compound & space group & case & theory & remark & result \\
\hline
CaPtGeSi2 & I4mm & (100) surface, 10.7 Å film & HSE06 & - & work function 4.09 eV \\
CaNi4O8 & R-3m & Si substituting for Ni (site 2 of 2), 1 in 8 & PBEsol & - & lattice constant a 5.617 Å; lattice constant c 16.60 Å; mean distance from the doped site to its 6 nearest neighbours 1.799 Å; change in volume per atom -0.677 % \\
Br$_{5}$Cs$_{2}$Li$_{3}$ & C2/m & sulfur-on-bromine substitution (4-fold site), 1 in 15 & LDA & - & calculated widest gap near the Fermi level 2.766 eV; calculated gap between filled and empty levels 0.630 eV \\
InAl4AsSb4 & R3m & - & HSE06 & - & calculated widest gap near the Fermi level 0.570 eV; calculated gap between filled and empty levels 0.570 eV \\
AuCs$_{2}$O$_{4}$Pd & Amm2 & - & PBEsol & - & density of states within about 0.4 eV of the Fermi level 0.555 states/eV per atom \\
YNbSi & P4/nmm & (100) surface, 11.9 Å film & PBEsol & - & density of states within about 0.2 eV of the Fermi level 1.047 states/eV per atom \\
Au$_{5}$Cu$_{6}$Mn & Immm & - & PBEsol+DMFT & - & largest lasting moment of a d shell in the paramagnet 3.711 μB; largest instantaneous moment of a d shell 3.812 μB \\
Au$_{2}$PbY$_{2}$ (1 0 0) & P4$_{2}$/mnm & 11.9 Å film & HSE06 & doubtful: it includes the strain energy of another functional's geometry & surface energy 1.18 J/m² \\
BrCuI$_{2}$ (0 1 0) & P2$_{1}$/m & 11.9 Å film & v2-sregTM & doubtful: a missing or small moment may come from starting with too little spin, or none & work function 6.51 eV \\
Sr5Ca2 & C2/c & (001) surface, 10.6 Å film & WC & - & calculated band gap 0.00 eV \\
Mn2Co3Ge & P-3m1 & (10-10) surface, 6.9 Å film & PBEsol & - & density of states within about 0.2 eV of the Fermi level 0.915 states/eV per atom; spin polarisation near the Fermi level 23.13 %; largest spin moment on one atom 3.549 μB \\
HNbS$_{2}$ & R3m & - & HSE06+D3 & - & calculated smallest direct gap 2.876 eV \\